Within PBE+D3(BJ), ordered HfS1.5Se0.5 [P3m1] is found to have a computed band gap of 0.48 eV.